Computed values

crystal & symmetry & functional & remark & formation energy [eV per atom] \\
\hline
MgHg3Se3Te & P3m1 & WC & doubtful: it includes the strain energy of another functional's geometry & -0.4 \\
Sb$_3$TeS$_2$ & P-3m1, no. 164 & HSE06+D3(BJ) & doubtful: it includes the strain energy of another functional's geometry & -0.2 \\
C$_{16}$Co$_2$F$_{24}$S$_8$ & P-1, no. 2 & rVV10 & - & -1.1 \\
C$_{10}$H$_{12}$P$_2$O$_8$S$_2$ & P-1, no. 2 & r2SCAN+D3(BJ) & - & -0.3 \\
InAl$_5$As$_3$P$_3$ & P3m1, no. 156 & MACE-MPA-0 (machine-learned potential) & - & -0.5 \\
ZrMg$_2$Ga & I4/mmm, no. 139 & SCAN & doubtful: it includes the strain energy of another functional's geometry & -0.2 \\
ZnAg$_7$ & Fm-3m, no. 225 & BEEF-vdW & - & 0.0 \\
Zr$_6$FeZn$_5$ & Immm, no. 71 & r2SCAN & doubtful: it includes the strain energy of another functional's geometry & -0.3 \\
cubic Mn$_2$FeGa & - & mBEEF & doubtful & 0.0 \\
La$_3$Rh$_4$Ge$_4$ & Immm, no. 71 & vdW-DF-cx & doubtful: it includes the strain energy of another functional's geometry & -0.9 \\
CoReO₄ & Cmmm, #65 & r2SCAN & - & -1.5 \\
Ti$_2$InN & R3m, no. 160 & revTPSS & doubtful: it includes the strain energy of another functional's geometry & -1.1 \\
Ba2AgCd4Al3 & P-4m2 & optPBE-vdW & - & -0.3 \\
SnGe3Se3Te & Amm2 & vdW-DF-C09 & doubtful: it includes the strain energy of another functional's geometry & -0.3 \\
Ge$_2$Ga$_2$S$_5$ & P-3m1, no. 164 & r2SCAN+rVV10 & - & -0.5 \\
Ba2MnS4 & Fmmm & r2SCAN & not the ground state & -1.7 \\
ZrSnSe$_2$Te$_2$ & P2/m, no. 10 & r2SCAN+D3(BJ) & - & -0.8 \\
W$_2$GaC & P6$_3$/mmc, no. 194 & PBEsol & - & 0.0 \\
ZrScP$_4$ & P6/mmm, no. 191 & LAK & doubtful: it includes the strain energy of another functional's geometry & -0.3 \\
Ti$_5$CoSi$_2$ & P-4m2, no. 115 & MS0 & - & -0.4 \\
MnWN$_2$ & P6$_3$/mmc, no. 194 & PBEsol & - & -0.5 \\
ScAlSi$_2$ & P-3m1, no. 164 & SevenNet-l3i5 (machine-learned potential) & - & -0.4 \\
Fe$_{13}$Sn$_3$ & Pm-3m, no. 221 & PET-OMat-S (machine-learned potential) & - & 0.1 \\
MgZnW$_2$O$_8$ & P2, no. 3 & PBEsol & - & -2.3 \\